Simulation summary

Calculations on Cu5Ge (R32, #155) with DFT-PBEsol yield a modulus of rigidity of 47 GPa and a Young's modulus E of 129 GPa.

With r2SCAN+U, we obtain for CaCu2O3 (Cmmm, #65) a mass density of 5.01 g/cm3 and an energy above the lowest-energy combination of other phases of 40 meV/atom.

With DFT (r2SCAN), we obtain for DyFe4Be (P6/mmm, #191) (remark: 4f moments left out) a largest local moment of 2.66 μ_B, a magnetization of 1.21 T, a magnitude of the spin polarization at the Fermi level of 48 % and an energy gain of the FM state over the most stable alternative spin configuration of 53 meV per magnetic atom.

With r2SCAN+rVV10, we obtain for Mg3TeSe2 (010) (Cc, #9) a γ_surf of 0.5 J/m^2.

With DFT (r2SCAN), we obtain for lanthanum diselenide (LaSe2) (P21/c, #14) a modulus of rigidity of 36 GPa and a Young's modulus E of 91 GPa.

Calculations on Cu2TcBr6 (R-3, #148) with DFT (r2SCAN) yield a modulus of rigidity of 8 GPa and a Young's modulus E of 19 GPa.

With HSE06, on the structure from r2SCANh, we obtain for LuCuS2 (P3m1, #156) an ion-clamped dielectric constant from the HSE06 hybrid functional of 6.64.

With r2SCAN+rVV10, we obtain for hexagonal Sb2Te (wavelength: 633, thickness: 10) a reflectance at 633 nm of 72 %, a plasmonic figure of merit −ε′/ε″ at 633 nm of 0.22, a L* of 88, a colour coordinate a* of 1, a yellowness (b*) of -3 and a C* value in CIELAB colour space of 4.

With DFT (r2SCAN), we obtain for Pd2InGa (P63/mmc, #194) a magnetic moment per atom of 0.0 μB/atom.

With DFT (r2SCAN), we obtain for Sr2AuSb (Fm-3m, #225) a formation energy per atom of -1.1 eV atom⁻¹.

Calculations on Sr6SnO8 (Fm-3m, #225) with DFT (r2SCAN) yield a r2SCAN phonon thermal conductivity in the a direction at 300 K from Boltzmann transport theory of 5.39 W/m·K, a κ_lat,b (300 K, BTE, r2SCAN) of 5.39 W/m·K, a phonon thermal conductivity along the c axis at 300 K from r2SCAN Boltzmann transport calculations of 5.39 W/m·K, a thermal-conductivity-weighted median phonon mean free path at 300 K from r2SCAN BTE calculations of 54.6 nm, an isotopically pure average lattice thermal conductivity at 300 K (r2SCAN, BTE) of 5.42 W/m·K and a fractional four-phonon contribution to the inverse lifetime of heat-carrying phonons at 300 K from Boltzmann transport theory at the r2SCAN level of 5.4 %.

With DFT (r2SCAN), we obtain for Ga2Si2O7 (P21/c, #14) a r2SCAN phonon thermal conductivity in the a direction at 300 K from Boltzmann transport theory of 10.73 W/m·K, a κ_lat,b (300 K, BTE, r2SCAN) of 10.48 W/m·K, a phonon thermal conductivity along the c axis at 300 K from r2SCAN Boltzmann transport calculations of 8.99 W/m·K, a thermal-conductivity-weighted median phonon mean free path at 300 K from r2SCAN BTE calculations of 77.7 nm, an isotopically pure average lattice thermal conductivity at 300 K (r2SCAN, BTE) of 10.28 W/m·K and a fractional four-phonon contribution to the inverse lifetime of heat-carrying phonons at 300 K from Boltzmann transport theory at the r2SCAN level of 6.0 %.